Computed values

crystal & space group & theory & net magnetic moment [μB per atom] \\
\hline
TlOCl & Pmmn, No. 59 & r2SCAN+rVV10 & 0.00 \\